DFT results

a Si vacancy near the interface of SiO2 on Si0.75Ge0.25(110) strained to Si, 8.7 Å into the Si0.75Ge0.25 from interface 1, at a site bonded to 4 Si by DFT-r2SCAN (remark: one site in one model; a nearby site is lower; a lower state of another sort isn't counted; the same calculation in HSE06 missed its lab check) -> defect transition level (0/-1) above EV of Si0.75Ge0.25 0.29 eV, defect transition level (-1/-2) above EV of Si0.75Ge0.25 0.41 eV